With r²SCAN, we obtain for K on Zr's site in PbZrO3 (Pbam) (remark: this charge state isn't settled) a Bader charge of the K atom (defect charge +3) of 0.82 e, a Bader charge of the K atom (defect charge +1) of 0.81 e and a Bader charge of the K atom (defect charge -3) of 0.79 e.

Calculations on a single Au adatom on Ni(111) under 1.5% of biaxial tension with transition-state theory on RPBE (remark: not checked against measurements) yield a rate per path of hopping in the easiest direction (25 °C) of 3.9e+10 s⁻¹.

With r²SCAN with semicore states, we obtain for a Zn atom (bonded to 4 O at 1.96 to 2.07 Å) in amorphous oxide of In and Zn in the atomic ratio 1:5 (quenched sample no. 5, free of defects) (remark: such values missed their lab check; a learned potential made the glass) a quadrupole coupling C_Q of ⁶⁷Zn of 16.8 MHz.

Calculations on the elementary step Al(N(CH3)2)2* + RuCl2(CO)3* → Al(N(CH3)2)2Cl* + RuCl(CO)3* on RuAl(110) with mixed Al/Ru termination with harmonic transition-state theory on optB88-vdW//rev-vdW-DF2 (remark: the same calculation in rev-vdW-DF2 missed its lab check on barriers; the barrier may be too low, as DFT didn't follow the whole path) yield a log10 of the forward rate constant in s⁻¹ (200 °C, per site at unit coverages) of 8.4, a log10 of the forward rate constant in s⁻¹ (300 °C, per site at unit coverages) of 9.1, a log10 of the forward rate constant in s⁻¹ (400 °C, per site at unit coverages) of 9.6 and a log10 of the backward rate constant in s⁻¹ (300 °C, per site at unit coverages) of 0.0.

Calculations on the gas-phase proton-transfer reaction NbCl4F + HF → NbCl3F2 + HCl with transition-state theory with Eckart tunneling on ωB97M-V//ωB97X-D3(BJ) (remark: this method missed its lab check on rates) yield a log10 of the reaction probability per collision (100 °C, high-pressure limit) of -3.9, a log10 of the reaction probability per collision (200 °C, high-pressure limit) of -3.9, a log10 of the reaction probability per collision (300 °C, high-pressure limit) of -3.8 and a log10 of the reaction probability per collision (400 °C, high-pressure limit) of -3.8.

With r²SCAN, we obtain for a Ga atom (neighbours O at 1.84, 1.88 and 1.95 Å; H at 1.54 Å; nearest metal Zn at 2.86 Å; 1.54 Å from the defect) at an O vacancy holding one H (charge -1; as H on metal; the missing O was bonded to 2 Ga and 1 Zn; nearest metals Ga at 1.7 Å, Zn at 1.9 Å, Ga at 2.5 Å, Zn at 3.2 Å and Ga at 3.3 Å) in amorphous In-Ga-Zn-O (In:Ga:Zn = 1:3:6) (remark: not checked against measurements; a learned potential made the glass; it may ionize in a larger cell; metals trap two of the electrons, and in HSE06 such forms are almost never as stable as charge +1; without the cell's charged background, about 0.2 eV higher per unit of positive charge; with the core hole its sign may differ) an initial-state Ga 1s binding-energy shift (relative to its element's mean in the defect-free film) of 0.11 eV and an initial-state Ga 1s binding-energy shift (relative to the same atom without the defect) of 0.04 eV.

Calculations on an H atom (neighbours Ga at 1.70 Å (which has 5 O), In at 1.88 Å (4 O); nearest O at 2.31 and 2.37 Å) at an O vacancy with one H 2.9 Å away (charge 0; as H on metal; the missing O was bonded to 3 In and 1 Ga; the metals nearest to the vacant site are In at 1.8 Å, In at 2.2 Å, Ga at 2.2 Å, In at 3.4 Å and In at 3.6 Å) in InGaZnO4 with an amorphous structure with HSE06 on r²SCAN geometries (remark: a learned potential made the glass; it may ionize in a larger cell; this form is never the stable one in HSE06) yield a net s spin on the atom (in its PAW sphere) of 0.036 electrons.

With PBEsol ΔSCF on HSE06 geometries, we obtain for a Si atom (bonded to 1 H at 1.51 Å and 3 Si at 2.32 to 2.35 Å; bonded to the added H; 2.2 Å into the Si from the interface) at In on Si's site with added H (charge 0; 3.2 Å into the Si from the interface) in a stack of SiO2-covered Si(001) (remark: atoms' shifts narrowly missed their lab check; one small model of the interface; the frozen core made Si's shifts 12% too large in test molecules) a core-level Si 2p binding-energy shift (relative to the mean line inside the Si without the defect) of 0.11 eV, an initial-state part of the Si 2p shift (relative to the mean line inside the Si without the defect) of -0.10 eV and a final-state (screening) part of the Si 2p shift (relative to the mean line inside the Si without the defect) of 0.21 eV.

Calculations on a surface Ti atom (bonded to 6 O; 1.4 Å below the adsorbate-free surface's top heavy atom; one of 2 alike) beside intact adsorbed butanal on hydroxylated anatase TiO2(001), with 4.7 terminal OH per nm² (coverage 0.78 per nm²) with HSE06 ΔSCF on r²SCAN+rVV10 geometries (remark: the real surface's full reconstruction is left out; its calibration, in a metal, may not carry over; at best metastable, as a reacted form is lower; a bond of the surface opens; less sure for a transition metal in a compound) yield a core-level Ti 2p3/2 binding energy (from the vacuum level of the adsorbate-free surface, calibrated to one measured line) of 463.90 eV.

With r²SCAN, we obtain for interstitial Si near the interface of SiO2 on Si3N4 (2.4 Å into the amorphous Si3N4 from interface 1, bonded to 2 N + 1 O + 1 Si at charge +2, bonded to 2 N + 1 Si at charge -2) (remark: one site in one model; includes a wider rearrangement of the stack; the defect moves or rebonds away from this site; its depth differs with its charge; the same calculation in HSE06 missed its lab check) an effective correlation energy U (charge 0) of 1.49 eV and an effective correlation energy U (charge -1) of 0.17 eV.

Calculations on acac_ad + CH3CH2OH_ad → Hacac_ad + CH3CH2O_ad on the (111) surface of Pt (Hacac: acetylacetone (enol), acac: acetylacetonate) with rev-vdW-DF2 (remark: not checked against measurements) yield a reaction energy (each species adsorbed separately) of 0.15 eV.

Calculations on a surface Cu atom (bonded to O, and to 2 C of the adsorbate; 0.4 Å below the adsorbate-free surface's top heavy atom) beside intact adsorbed Ru(EtCp)2 on bare Cu2O(111) (coverage 0.81 per nm²) with PBEsol ΔSCF on r²SCAN+rVV10 geometries (remark: its lab check passed, but had no case like this; another termination may be more stable; the surface is metastable, as it has a lower form; its calibration, in a metal, may not carry over; less sure for a transition metal in a compound) yield a core-level Cu 2p3/2 binding energy (from the vacuum level of the adsorbate-free surface, calibrated to one measured line) of 937.88 eV.

With optB88-vdW//rev-vdW-DF2, we obtain for Si(CH3)2 adsorbed on Al/Cu-terminated η2-CuAl(001) (axes b < c < a) (remark: the same calculation in rev-vdW-DF2 missed its lab check) a formation energy (against CH4(g), SiH4(g) and H2(g)) of -0.02 eV.

With DD-PBE0 on HSE06 geometries, we obtain for yttrium substituting for aluminum paired with an oxygen monovacancy in corundum (Al2O3) (charge +1, spin 1/2, about C1 symmetry, nucleus: O with 4 Al at 1.87 to 1.96 Å, 3.29 Å from the atom with the most spin) an isotropic ¹⁷O hyperfine coupling a of -31.9 MHz, an axial ¹⁷O hyperfine coupling b (A∥ = a + 2b) of -5.98 MHz, a quadrupole coupling eQVzz/h of ¹⁷O of 2.22 MHz and a net spin on the atom (in its Voronoi cell) of 0.051 electrons.

Calculations on the aqueous cleavage of the Si-O bond of Si(CH3)2(OH)-OSi(OH)3 (a cluster model of a low-k organosilicate) by H3PO4 with H3O⁺ (3 further explicit waters, etchant at 1 mol/L, its parts already together, associative path) with PBE0-D3(BJ)/SMD//B3LYP-D4 (remark: this method missed its lab check) yield a Gibbs energy of the reactant complex relative to the separated reactants (25 °C) of 8.5 kJ/mol, a Gibbs energy of the first transition state relative to the separated reactants (Si-O forms, 25 °C) of 60.7 kJ/mol, a Gibbs energy of the intermediate relative to the separated reactants (adduct, 25 °C) of 50.6 kJ/mol, a Gibbs energy of the second transition state relative to the separated reactants (Si-O breaks and 2 H transfers, 25 °C) of 95.9 kJ/mol and a Gibbs energy of the product complex relative to the separated reactants (25 °C) of 10.4 kJ/mol.

With r²SCAN with semicore states, we obtain for an O atom (bonded to 4 In at 2.07 to 2.22 Å) in amorphous oxide of In and Zn in the atomic ratio 2:1 (quenched sample no. 4, free of defects) (remark: such values missed their lab check; a learned potential made the glass; the sign means little, as η is near 1) a quadrupole coupling C_Q of ¹⁷O of 1.37 MHz.

With r²SCAN+rVV10 with HSE06 band edges + a hydrogenic model with r²SCAN's band mass, we obtain for lanthanum substituting for lead in galena (PbS) (No. 225) (best-case growth conditions for incorporation, μ_La = -4.32 eV and μ_Pb = 0 eV with the elemental standard states as zero) (remark: not checked against measurements) a formation energy with Fermi level at valence band top (charge 0) of 0.31 eV.

Calculations on the reaction PtCl2(CO)2* + Si* → PtCl(CO)2* + SiCl* on Si-terminated PtSi(011) (axes b < a < c) precovered with 15.8 Si per nm² (lateral cell area: 1.58 nm²) with rev-vdW-DF2 (remark: this method missed its lab check on clean surfaces' barriers; the surface itself rearranges; an adsorbed state may be short-lived; the search may have missed a lower arrangement of the layer; a lower path, on which other bonds change too, may exist; the barrier may be too low, as DFT didn't follow the whole path; DFT didn't follow the whole path; further bonds break past the saddle) yield an activation barrier from the separately adsorbed reactants of 1.09 eV.

With PBEsol on r²SCAN geometries, we obtain for a recoiling P atom in InP (No. 216) (10.9 eV PKA bonded to 4 In, 144-atom supercell, 0 K, recoil along [0.75 0.4 1], 54° from the direction to a bonded neighbor, impact parameter 1.4 Å relative to the P atom 3.9 Å ahead, single trajectory) (remark: not checked against measurements) an energy stored in the relaxed damage of 2.78 eV.

With r²SCAN+rVV10//rev-vdW-DF2, we obtain for the reaction [CH3][N]1[Si]2[N]([CH3])[C]12[CH3]* → cyclo[C(CH3)(NCH3)N(CH3)Si]* on Ni/Si-terminated NiSi(010) (axes b < a < c) (remark: not checked against measurements; a bond is so stretched that an adsorbate may be little more than its pieces) a reaction energy (each species adsorbed separately) of 0.12 eV.

Calculations on Pd_6 on single-layer MoTe2 (lowest-energy isomer identified, without surface reaction) with HSE06+D3(BJ)//r²SCAN+rVV10 (remark: the same calculation in r2SCAN+rVV10 missed its lab check; rests on an intact structure that is metastable against reacting with the surface) yield an energy to split into adsorbed clusters of 4 and 2 atoms of 0.55 eV.

Calculations on a regular Si-O bond near the interface of SiO2 on Si0.75Ge0.25(001) strained to Si (0.6 Å into the Si0.75Ge0.25 from interface 1, total charge 0, reaction: Si-O + HF → Si-F + H-O) with HSE06 + transition-state theory with a kT/h prefactor (remark: one path at one site in one model; not checked against measurements) yield a log10 of the zero-point-corrected forward rate per second (at 125 °C) of 0.5, a log10 of the zero-point-corrected forward rate per second (at 400 °C) of 5.8, a log10 of the zero-point-corrected reverse rate per second (at 125 °C) of 8.4 and a log10 of the zero-point-corrected reverse rate per second (at 400 °C) of 10.5.

Calculations on the reaction N2H4* → NH2NH* + H* on Rh(111) precovered with 1.3 (Cp) per nm² (1.57 nm² cell) with harmonic transition-state theory on r²SCAN+rVV10//rev-vdW-DF2 (remark: the same calculation in rev-vdW-DF2 missed its lab check on clean surfaces' barriers; the slab's lower magnetic state isn't used) yield a log10 of the forward rate constant in s⁻¹ (200 °C) of 6.6, a log10 of the forward rate constant in s⁻¹ (300 °C) of 7.7, a log10 of the forward rate constant in s⁻¹ (400 °C) of 8.5 and a log10 of the backward rate constant in s⁻¹ (300 °C, per site at unit coverages) of 2.2.

With HSE06, we obtain for an O vacancy near the interface of amorphous Al2O3 on amorphous SiO2 (2.6 Å into the amorphous Al2O3 from interface 1) (remark: one site in one model; includes a wider rearrangement of the stack; a lower structure may be missing; this method missed its lab check) a transition level above valence band of amorphous Al2O3 (+2/0) of 4.09 eV.